Crystal, Case, Functional, Remark, E_a along the proposed path (from separately adsorbed reactants) [eV]
reaction Ir(acac)(CO)2* + O* → Ir(CH3C(O)CHC(CH2)O)(CO)2* + OH* on Ir(100), acac: acetylacetonate, r²SCAN+rVV10//rev-vdW-DF2, the same calculation in rev-vdW-DF2 missed its lab check; no saddle was found on the path, 0.72
MoO2I2* + Si* → MoO2I* + SiI* step on the (111) surface of Mo, -, optB88-vdW//rev-vdW-DF2, "the same calculation in rev-vdW-DF2 missed its lab check; a bond is so stretched that an adsorbate may be little more than its pieces; no saddle, and the path may rise further; a reactant or product has no intact minimum", 1.27